First-principles data

Q: What does LAK on r2SCAN geometries give for SnO2:Si (P42/mnm, 6.25% of the Sn sublattice, [Si] = 1.7×10²¹ cm⁻³) (periodic dopants in the neutral charge state, lattice vectors of the r2SCAN-relaxed undoped host, spin-orbit effects omitted) (remark: not checked against measurements)?
A: The energy of the lowest VBM-derived level in the doped crystal relative to the undoped VBM is -0.331 eV, the spectral weight (SW) of the lowest of the levels split from the top of the valence band is 9 %, the energy shift upon doping of the second-lowest component of the split valence band maximum is 0.201 eV and the second-lowest-sublevel spectral weight of the split valence band edge Ev is 87 %.

Task: estimate the transition-state theory on optB88-vdW//r2SCAN+rVV10 result for the reaction [C5H6O2]H* + RuCp2 → [C5H6O2]Ru(C5H5)* + CpH (RuCp2 = bis(cyclopentadienyl)ruthenium) at a full inhibitor layer of acetylacetone (enol) (bound by Hacac → C5H7O2* + ½ H2; 2.5 per nm²) on clean Ru(0001) (1.57 nm² surface unit cell, gas-phase pressure of 10 Pa) (remark: not checked against measurements; with estimated vibrations).
Answer: common logarithm of the forward reaction rate coefficient (per second, from the adsorbed state) at 250 °C -10.6

Q: What does rev-vdW-DF2 give for Ru(acac)2(CO)2 adsorbed on Al-terminated RuAl(100) (acac: acetylacetonate) (remark: this method missed its lab check on binding energies)?
A: The ΔG_ads (harmonic approximation, 200 °C, 10 Pa) is -2.33 eV, the ΔG_ads (harmonic approximation, 300 °C, 10 Pa) is -1.96 eV and the ΔG_ads (harmonic approximation, 400 °C, 10 Pa) is -1.59 eV.

Q: What does PBEsol ΔSCF on r2SCAN+rVV10 geometries give for a Si atom (in SiH2; bonded to 2 H, and to 4 Mo of the surface) of the adsorbed product of the step SiH3* → SiH2* + H* (earlier: SiH4 dissociates at its bond to H) on bare Mo(110) (coverage 0.89 per nm²) (remark: its lab check passed, but had no case like this; the product may have lower forms)?
A: The binding energy Eb of the silicon 2p3/2 level with respect to the Fermi energy after calibration to one experimental line is 99.29 eV.

Task: estimate the DFT-HSE06 result for H interstitial in amorphous In-Ga-Zn-O (In:Ga:Zn = 1:3:6) (remark: a learned potential made the glass; not checked against measurements; the RPA puts such levels lower in energy; some of its traps are shallow in r2SCAN, and may ionise in a larger cell).
Answer: site-to-site standard deviation of the +1/-1 thermodynamic transition level 0.21 eV and transition energy E(+1/-1), standard deviation over sites, after any downhill jump in each charge state 0.21 eV

Q: What does DFT-r2SCAN give for interstitial hydrogen in amorphous gallium zinc oxide (Ga:Zn = 5:1) (charge -1, H bonded to an O whose Ga neighbours lie at 1.93 and 2.11 Å, next O at 2.27 Å from the H) (remark: a learned potential made the glass; this method's wavenumbers just missed their lab check)?
A: The harmonic vibrational frequency of the O-H stretch is 3697 1/cm, the O–H bond distance is 0.968 angstrom and the net charge on H by Bader partitioning is 0.58 e.

Q: What does DFT-r2SCAN give for Al substituting for Si at the coincidence interface of C54 TiSi2(001) with Si-terminated 3C-SiC(111) (substituting on the most open Si site, one solute atom per 0.59 nm², matched at 3:7 surface cells, rotated by 10.7°, SiC strained by 1.6% and 1%, with a the shortest axis and c the longest) (remark: not checked against measurements; an idealized interface, with no sites tried inside the SiC)?
A: The ΔE_seg from a substitutional site in bulk TiSi2 (negative = attractive) is -0.84 eV.

Q: What does DFT-r2SCAN give for an O atom (of a hydroxyl; neighbours Zn at 1.95 Å (which has 4 O), In at 2.19 Å (6 O); H at 0.963 Å; 0.96 Å from the defect) at interstitial H (charge -1; as a hydroxyl; nearest metals Zn at 2.5 Å, Ga at 2.7 Å, In at 2.9 Å, Ga at 3.3 Å and Ga at 3.6 Å) in amorphous InGaZnO4 of low density (5.24 g/cm³) (remark: not checked against measurements; a learned potential made the glass; metals trap two of the electrons, and in HSE06 such forms are almost never as stable as charge +1; includes a lasting rearrangement of the glass; without the cell's charged background, about 0.2 eV higher per unit of positive charge; with the core hole its sign may differ)?
A: The O 1s binding energy shift without final-state effects, relative to the O average in the defect-free film is 0.11 eV and the O 1s binding energy shift without final-state effects, relative to the same atom in the absence of the defect is 0.13 eV.

Q: What does transition-state theory on ωB97M-V//r2SCAN+rVV10 with a CCSD(T) cluster correction give for the etch step (*O)SiF3 + HF(g) → *OH + SiF4(g) (HF breaking the last Si-O back bond, with a neighbouring group of the surface as the proton's relay; once the site has reacted with 2 HF) on amorphous SiO2 surface with an OH density of 4.1 nm⁻² (site with one Si atom initially bonded to three F (1.56, 1.57, 1.57 Å) and one O (1.60 Å), 1.45 nm² surface cell) (remark: r2SCAN+rVV10 missed its lab check on barriers; a lower path may exist; one patch of a glass that a learned potential made; one site of one small amorphous model; the surface is metastable, as it has a lower form)?
A: The log10 of the reaction rate per free site (s⁻¹) from the gas at 1 Torr and 25 °C is -5.7, the log10 of the reaction rate per free site (s⁻¹) from the gas at 1 Torr and 250 °C is -2.7, the log10 of the reaction rate per free site (s⁻¹) from the gas at 1 Torr and 600 °C is -1.0, the log10 k (k in s⁻¹) at 25 °C, starting from the adsorbed state is -4.4, the log10 k (k in s⁻¹) at 250 °C, starting from the adsorbed state is 2.3 and the log10 k (k in s⁻¹) at 600 °C, starting from the adsorbed state is 5.9.

Task: estimate the r2SCAN+rVV10//rev-vdW-DF2 result for MoO2Cl2_ads → MoOCl2_ads + O_ads on silicon-terminated tetragonal MoSi2(112) (remark: the same calculation in rev-vdW-DF2 missed its lab check).
Answer: forward barrier Ea,fwd, referenced to the adsorbed reactant 0.17 eV and transition-state energy relative to the gas-phase reactant -3.07 eV

Q: What does DFT-r2SCAN give for Cl occupying Si sites at the coincidence-lattice interface of tetragonal MoSi2(110) against Ta-terminated TaN(0001) (WC structure) (minimum-energy site, areal solute density 1/0.71 nm⁻², commensurate 4:9 surface cells, θ = 0.1°, ε(TaN) = 2.8%, 2.5%) (remark: an idealized interface, with no sites tried inside the TaN)?
A: The nearest Ta neighbour distance from the Cl solute is 2.35 angstrom, the nearest Mo neighbour distance from the Cl solute is 2.43 angstrom, the nearest Si neighbour distance from the Cl solute is 2.64 angstrom, the nearest N neighbour distance from the Cl solute is 2.96 angstrom, the Bader charge of solute Cl is -0.87 e and the volume of the Voronoi polyhedron around the Cl solute is 15.0 Å³.

Q: What does DFT-r2SCAN give for an O vacancy near the interface of HfO2/SiO2 on Si0.75Ge0.25(001) strained to Si (0.1 Å into the amorphous SiO2 from interface 1, the upper (001) face of Si0.75Ge0.25 against SiO2, at a site bonded to 2 Si, Fermi level at the VBM of Si0.75Ge0.25, against O2 molecules) (remark: one site in one model; not checked against measurements)?
A: The ΔHf (q = 0) is 4.68 eV, the ΔHf (q = -1) is 7.16 eV and the ΔHf (q = -2) is 8.17 eV.